Simulation summary

According to r²SCAN+U, Cu₃Co₄O₁₂ in Im-3, no. 204 has a C_abs/V of a small sphere in water (400–700 nm) of 9.6 μm²/μm³ and a C_abs/V of a small sphere in water (700–1350 nm) of 4.0 μm²/μm³.